Calculations on the reaction Ru(tmm)(CO)3 → Ru(tmm)(CO)3* (between the inhibitors; Ru(tmm)(CO)3 = tricarbonyl(trimethylenemethane)ruthenium) at a full inhibitor layer of thiophene (bound by thiophene → C4H4S*; 2.5 per nm²), less one molecule per cell, on Ru (0001), bare (1.57 nm² supercell) with r2SCAN+rVV10 (remark: not checked against measurements; the top may be a constrained point on the way into the layer) yield a transition-state energy (relative to the separated reactants) of -0.59 eV and an activation barrier (from the adsorbed state) of 0.25 eV.